Compound, Space group, Theory, Remark, Result
monoclinic Ce2PmSm3N6, #12, HSE06, 4f levels left out, calculated band gap 0.00 eV
triclinic AgPH2S4, #1, r2SCAN shifted to the HSE06 gap, -, refractive index at 589 nm (at 8° from c) 2.17; refractive index at 589 nm (nearly perpendicular to the ac plane) 2.18; refractive index at 589 nm (at 32° from a) 2.29
tetragonal Sr2Pt4Ge3P, #115, r2SCAN, -, colour CIELAB (L*) 79; colour CIELAB (a*) 1; colour CIELAB (b*) 12; colour CIELAB (C*) 12
monoclinic BaSn2O3, #12, r2SCAN+rVV10, -, hole mass (normal to the bc plane) 0.39 m_e; hole mass (along b) 1.4 m_e; hole mass (along c) 4.8 m_e